formula; system; theory; remark; ΔG_ads (harmonic approximation, 200 °C, 10 Pa) [eV]; ΔG_ads (harmonic approximation, 300 °C, 10 Pa) [eV]; ΔG_ads (harmonic approximation, 400 °C, 10 Pa) [eV]
atomic F adsorbed on Si-terminated ZrSi2(021) (axes c < a < b); -; rev-vdW-DF2; this method missed its lab check on binding energies; -4.35; -4.13; -3.92
SiCl₃CH₂CHCH₂ on the Si-terminated PtSi(011) surface (axes b < a < c); -; optB88-vdW//rev-vdW-DF2; the same calculation in rev-vdW-DF2 missed its lab check on binding energies; -0.31; 0.00; 0.31
MoOF2 adsorbed on Mo(321); -; rev-vdW-DF2; "this method missed its lab check on binding energies; some starts fell apart, so it may be short-lived"; -4.01; -3.71; -3.41
MoF₄(ads) on Mo₃Si(110) with Si termination; -; r2SCAN+rVV10//rev-vdW-DF2; "the same calculation in rev-vdW-DF2 missed its lab check on binding energies; a bond is so stretched that an adsorbate may be little more than its pieces"; -1.81; -1.51; -1.21
SiH₃I adsorbed on the TiSi₂ (131) facet terminated by silicon and titanium (C54 structure, a axis shortest, c axis longest); -; optB88-vdW//rev-vdW-DF2; "the same calculation in rev-vdW-DF2 missed its lab check on binding energies; some starts fell apart, so it may be short-lived"; -0.46; -0.20; 0.05
O₂(ads) on NiSi₂(111) with Si termination; -; r2SCAN+rVV10//rev-vdW-DF2; "the same calculation in rev-vdW-DF2 missed its lab check on binding energies; some starts fell apart, so it may be short-lived"; -0.73; -0.50; -0.28
C2H6 adsorbed on Si-terminated CoSi2(111); -; rev-vdW-DF2; this method missed its lab check on binding energies; 0.74; 0.92; 1.10
SiH3N(C(CH3)(NCH3))(CH3) adsorbed on Ru(10-15); -; RPBE//rev-vdW-DF2; the same calculation in rev-vdW-DF2 missed its lab check on binding energies; -0.91; -0.56; -0.22
AlH(N(CH3)2)2 adsorbed on Al-terminated Al3Ta(110); -; optB88-vdW//rev-vdW-DF2; the same calculation in rev-vdW-DF2 missed its lab check on binding energies; -1.44; -1.12; -0.81
SiCl₃OH adsorption on Ru/Si-terminated CsCl-type RuSi(110); -; r2SCAN+rVV10//rev-vdW-DF2; the same calculation in rev-vdW-DF2 missed its lab check on binding energies; 0.59; 0.85; 1.11
Ni(dmap)2 adsorbed on Ni/Si-terminated NiSi(111); dmap: 1-dimethylamino-2-propoxide; optB88-vdW//rev-vdW-DF2; "the same calculation in rev-vdW-DF2 missed its lab check on binding energies; some starts fell apart, so it may be short-lived"; -1.34; -1.05; -0.76
HN(CH3)2 adsorbed on Si-terminated tetragonal MoSi2(112); -; rev-vdW-DF2; this method missed its lab check on binding energies; -0.10; 0.15; 0.40